Calculated properties

crystal & symmetry & system & functional & remark & result \\
\hline
hexagonal LiMgSb & P6_3mc, No. 186 & - & DFT (PBEsol) & - & bulk modulus 34 GPa \\
rhombohedral Zr2SnN & R-3m, No. 166 & - & PET-MAD-S 1.6 (machine-learned potential) & - & volume 17.4 Å³/atom \\
orthorhombic KRb3Br2Cl2F4 & Amm2, No. 38 & - & DFT (PBEsol) & - & electron effective mass 1.19 m_e \\
NbMnAl2 & Imm2 & - & DFT (r2SCAN) & - & highest zone-centre vibration of the computed cell 405.0 cm⁻¹ \\
monoclinic ZnWS4 & C2/c, No. 15 & - & r²SCAN+rVV10 & - & formation energy -0.54 eV/atom \\
rhombohedral Ta2V3Ni & R-3m, No. 166 & - & optB88-vdW & - & volume 14.5 Å³/atom \\
hexagonal MgCuP & P6_3mc, No. 186 & - & DFT-LDA & - & formation energy -0.44 eV/atom \\
tetragonal KAlTe2 & I-42d, No. 122 & - & PET-OMAD-S+D3(BJ) (machine-learned potential) & doubtful: it relaxed to a cell whose proportions differ from the given one's by over 8% & volume 32.5 Å³/atom \\
monoclinic Sr2Ca2Mg2Sb2AsP & Cm, No. 8 & - & MACE-MPA-0 (machine-learned potential) & - & shear modulus (Hill average) 23.43 GPa; Young's modulus (Hill average) 58.29 GPa; highest zone-centre vibration of the computed cell 269.4 cm⁻¹; energy of mixing from Sr2Ca2Mg2AsP3 and Sr2Ca2Mg2Sb3As in the Cm structure 17.82 meV/atom; Poisson's ratio (Hill average) 0.244; longitudinal speed of sound in a polycrystal 4.278 km/s \\
K2HSeI & P21/m & - & DFT (r2SCAN) & - & lowest optical phonon at the zone centre (negative if imaginary) 34.84 cm⁻¹; mean electronic relative permittivity 2.829; long-wavelength refractive index (mean over directions) 1.682 \\
rhombohedral LiLuSiCO6 & R3, No. 146 & - & DFT-LDA & - & formation energy -2.66 eV/atom \\
SnPtSe4 & Imma & - & hybrid DFT (HSE06) & - & calculated smallest direct gap 1.067 eV \\
CrGe & P213 & +1% biaxial strain in the (001) plane & HISS & doubtful & volume 17.0 Å³/atom \\
orthorhombic TaTi3Mo4 & Pmmm, No. 47 & - & DFT (PBEsol) & - & bulk modulus 199 GPa \\
rhombohedral ordered TaAs0.5P0.5 & R3m, No. 160 & - & MACE-MPA-0 (machine-learned potential) & - & volume 16.3 Å³/atom \\
tetragonal Ba4Mn4Sn3Ge & I4mm, No. 107 & - & DFT-LDA & not the ground state; doubtful: it includes the strain energy of another functional's geometry & formation energy -0.07 eV/atom \\